r²SCAN predicts that an In atom (bonded to 5 O at 2.10 to 2.29 Å) in amorphous In-Ga-Zn oxide (In:Ga:Zn = 2:2:1) (defect-free, quenched sample 8) (remark: such values missed their lab check, which had only other elements; a learned potential made the glass) has a nuclear quadrupole interaction constant C_Q(¹¹⁵In) of -201 MHz and a quadrupolar asymmetry of 0.82.
rev-vdW-DF2 gives the Ru_Ir defect 3.8 Å below the Ir(100) surface (remark: the real surface reconstructs, unlike this one) a Ru z-coordinate relative to the top atoms of the clean slab (positive towards vacuum) of -3.78 Å, an off-site displacement of Ru of 0.01 Å, a distance between Ru and the closest Ir atom of 2.71 Å, an atoms-in-molecules (AIM) charge of ruthenium of 0.30 e and a maximum host-atom displacement of 0.01 Å.
transition-state theory on r2SCAN+rVV10 gives the reaction TiCl4 → TiCl3* + Cl* on amorphous Al2O3 with 7.2×10¹⁴ OH/cm² (1.11 nm² cell, gas at 10 Pa) (remark: this method missed its lab check on sticking probabilities; an unconfirmed saddle; one patch of a glass that a learned potential made; other bonds change too; the product can fall back, so it assumes a further step that takes 1 s; the saddle may be that of another motion; the slab has a lower form; with estimated vibrations) a log10 of the site-normalised net rate (s⁻¹) at 150 °C, parallel reactions not considered of -3.5, a log10 of the site-normalised net rate (s⁻¹) at 250 °C, parallel reactions not considered of -3.0, a log10 of the site-normalised net rate (s⁻¹) at 350 °C, parallel reactions not considered of -4.1 and a log10 of the site-normalised net rate (s⁻¹) at 450 °C, parallel reactions not considered of -5.5.
HSE06 on r2SCAN geometries gives an O atom (bonded to 4 In; 2.38 Å from the defect) at an O vacancy holding one H (charge +1; as H on metal; the missing O was bonded to 4 In; nearest metals In at 2.1 Å, In at 2.2 Å, In at 2.2 Å, In at 2.4 Å and Zn at 3.5 Å) in amorphous In-Zn-O with In:Zn = 1:1 (remark: such values missed their lab check; a learned potential made the glass; the sign means little, as η is near 1) a ¹⁷O quadrupole coupling C_Q (eQV_zz/h) of 2.23 MHz.
ωB97M-V/SMD//B3LYP-D4 with 12 explicit outer waters gives the reaction [Ni(C2H3N3)(H2O)5]²⁺ ⇌ [Ni(C2H2N3)(H2O)5]⁺ + H⁺ in aqueous solution (ligand, in any protonation state: 1,2,4-triazole) (remark: this method missed its lab check; the method's mean absolute error on like measurements is 1.6 log units) a pKa (25 °C) of 5.2 and a standard-state reaction Gibbs free energy (25 °C) of 29.4 kJ/mol.
PBEsol ΔSCF on r2SCAN geometries gives Sn on Ge's site next to interstitial H in zinc-blende SiGe (space group F-43m) (an ordered alloy, charge -1, atom: Si with 1 H at 1.60 Å, 3 Ge at 2.38 Å and 1 Sn at 2.72 Å, 1.6 Å from the defect) (remark: such values missed their lab check; one k-point can split like atoms by about 0.3 eV; the frozen core may make Si's shifts 10 to 20% too large; it gave Si-H's shift the wrong sign) a binding-energy shift of the Si 2p photoemission peak from its position in the defect-free material of -0.50 eV.
HSE06-D3(BJ)//r2SCAN+rVV10 predicts that the reaction O-H* + SiMe2(NMe2)2 → O-SiMe2(NMe2)* + HNMe2 (SiMe2(NMe2)2 = bis(dimethylamino)dimethylsilane) on amorphous HfO2 with 6.7×10¹⁴ OH/cm² (1.19 nm² cell) (remark: r2SCAN+rVV10 missed its lab check on barriers; one patch of a glass that a learned potential made) has a barrier height measured from the adsorbed state of 0.81 eV and an apparent activation energy relative to the separated reactants of -0.54 eV.
rev-vdW-DF2//r2SCAN+rVV10 gives the reaction O-H* + MoCl5 → O-MoCl4* + HCl at a full inhibitor layer of butyltrihydroxysilane (bound by Si(nBu)(OH)3 + H* → SiC4H11O2* + H2O; 2.8 per nm²) on amorphous SiO2 with 4.1×10¹⁴ OH/cm² (1.45 nm² cell) (remark: not checked against measurements; one patch of a glass that a learned potential made; the slab has a lower form) an apparent activation energy relative to the separated reactants of 0.77 eV, a barrier height measured from the adsorbed state of 1.69 eV, a shift of the transition-state energy by the inhibitor, inhibited less uninhibited surface, each at its best site of 1.08 eV, an energy of the adsorbed products relative to the separated reactants of 0.47 eV and a reaction energy between isolated reactants and isolated products of 0.27 eV.
transition-state theory with Eckart tunneling on PBE0-D3(BJ)//ωB97X-D3(BJ) predicts that the gas-phase addition reaction of MoOF4 with HI giving Mo(OH)F4I (remark: not checked against measurements; may be far slower at low pressure) has a log10 of the bimolecular rate constant in cm³/(molecule·s) at 100 °C (high-pressure limit) of -27.4, a log10 of the bimolecular rate constant in cm³/(molecule·s) at 200 °C (high-pressure limit) of -24.4, a log10 of the bimolecular rate constant in cm³/(molecule·s) at 300 °C (high-pressure limit) of -22.4 and a log10 of the bimolecular rate constant in cm³/(molecule·s) at 400 °C (high-pressure limit) of -21.0.
B2GP-PLYP-D3(BJ)//ωB97X-D3(BJ) gives the gas-phase dissociative electron attachment e⁻ + GaCl2(SMe) → GaCl(SMe) + Cl⁻ (remark: not checked against measurements) a thermochemical reaction threshold ΔE(0 K) of 0.69 eV.
r2SCAN on r2SCAN+rVV10 geometries predicts that the reaction Nb-O + H2O → Nb-OH + H-O of one molecule with one Nb-O bond in amorphous Nb2O5 (at one 1.86 Å bond picked for a low transition state and for a low product, with the attacked Nb bonded to 5 O, and the leaving O to 2 Nb at an angle of 110° to the bond) (remark: barely checked against measurements; a learned potential made the glass; other bonds change too; probably about 0.2 eV too low, to judge by coupled cluster on molecules; the search is unsure in glasses with a metal; the attacked bond doesn't fully break; counted from a lower form of the glass) has a transition state energy ETS (referenced to the free gas and pristine glass) of -0.14 eV.
B2GP-PLYP-D3(BJ)//ωB97X-D3(BJ) gives the gas-phase dissociative electron attachment e⁻ + SiMe3(OAc) → SiMe2(OAc)⁻ (rearranged) + CH3 (remark: not checked against measurements) a thermochemical reaction threshold ΔE(0 K) of 2.66 eV.
HSE06 on r2SCAN+rVV10 geometries gives chromium-doped wurtzite AlN (4.17% of cation sites) (stress-free, one quasi-random Al46Cr2N48 cell) (remark: this method missed its lab check) a calculated energy gap (counting any defect levels) of 2.40 eV.
r2SCAN molecular dynamics predicts that one impact of a neutral 25 eV Ar atom on bare (100) face of Si with tilted dimers in p(2×2) periodicity (incident along the normal, on a line that passes 1.79 Å from Si at the top and 0.84 Å from Si 1.4 Å below the top, slab at 0 K) (remark: one trajectory, not a mean) has a kinetic energy of all atoms neither sputtered nor reflected at the end of the run (463 fs) of 6.96 eV, an increase in potential energy at the end of the 463 fs run of 8.88 eV and an energy dissipated by the damping representing the surrounding solid by the end of the 463 fs run of 8.33 eV.
LAK predicts that the H_i defect in a W(001)–orthorhombic Hf0.5Zr0.5O2–W(001) heterostructure (1.4 Å from the electrode's outer plane at interface 1, 7.5×10¹³ per cm²) (remark: one site in one model; not checked against measurements) has an E_form (EF = electrode Fermi level, μ referenced to molecular H2) of -0.68 eV.
r2SCAN+rVV10//rev-vdW-DF2 predicts that SiN adspecies on the Si termination of NiSi2(111) (remark: the same calculation in rev-vdW-DF2 missed its lab check) has a formation energy relative to NH3(g), SiH4(g) and H2(g) of 0.75 eV.
r²SCAN gives F trapped at a vacancy of Ni in NiAl (space group Pm-3m) (F next to 2 Al) a QTAIM atomic charge q(F) of -1.01 e and a F Bader volume of 10.2 Å3.
DD-PBE0 on HSE06 geometries predicts that Mg on Si's site next to interstitial H in beta-Si3N4 (space group P63/m) (charge 0, spin 1/2, about Cs symmetry, nucleus: Si with 4 N at 1.74 Å, 3.3 Å from the atom with the most spin, mean of 2 alike) has an atomic spin population (Voronoi partitioning) of -0.001 electrons.
r2SCAN+rVV10 predicts that the reaction N-H* + MoO2Cl2 → N-MoOCl2(OH)* on NH-covered TiN(111) with one group on every site that the next nitrogen layer would occupy (0.93 nm² cell) has a partial charge of the reacting N atom at the transition state from Bader analysis of -1.49 e, a partial charge of the reacting H atom at the transition state from Bader analysis of 0.61 e, a partial charge of the reacting Mo atom at the transition state from Bader analysis of 2.22 e and a partial charge of the reacting O atom at the transition state from Bader analysis of -1.12 e.
r²SCAN gives oxygen-deficient ferroelectric o-phase HfO2 (Pca2_1), uncompensated, O-site vacancy fraction 4.69% (stress-free, Hf32O61 cell, single domain, axis 1 the long one and 3 along the polarization as counted from fluorite) (remark: not checked against measurements) an elastic stiffness coefficient c11 (Voigt notation) of 383 GPa, an elastic stiffness coefficient c22 (Voigt notation) of 393 GPa, an elastic stiffness coefficient c33 (Voigt notation) of 364 GPa, an elastic stiffness coefficient c23 (Voigt notation) of 122 GPa, an elastic stiffness coefficient c13 (Voigt notation) of 108 GPa and an elastic stiffness coefficient c12 (Voigt notation) of 145 GPa.
r2SCAN with HSE06 band edges predicts that Ni substituting for B in cubic BP (remark: less sure for a partly filled d or f shell; a charge may not be stable; this method missed its lab check) has a transition level ε(-/2-) measured from the VBM of 1.94 eV and a transition level ε(-/2-) measured down from the CBM of 0.02 eV.
ωB97M(2)//PBE0-D3(BJ) predicts that the gas-phase reaction GeMe4 + H2S → GeMe3(SH) + CH4 (remark: not checked against measurements; the barrier from the reactants' complex may be much higher) has a one-step enthalpic barrier at 298 K, measured from the isolated reactants of 212.0 kJ/mol.
a collision-limit estimate on CCSD(T)//PBE0-D3(BJ) gives the gas-phase reaction IrCp(CO)(thf) → IrCp(CO) + THF (thf: tetrahydrofuran) (remark: not checked against measurements; a ground state's spin is unsure) an upper bound on log10(k∞/s⁻¹) at 200 °C of 6.4, an upper bound on log10(k∞/s⁻¹) at 300 °C of 8.7 and an upper bound on log10(k∞/s⁻¹) at 400 °C of 10.3.
PBEsol on HSE06 geometries predicts that a pair made of Cu substituting for Zn and a missing Zn atom in ZnO (charge -1, spin 1, about Cs symmetry, nucleus: Cu with 4 O at 1.82 to 1.93 Å, part of the defect and with the most spin) (remark: not checked against measurements; rough, as it's sensitive to the k-mesh) has a CQ(⁶³Cu) of 18.8 MHz.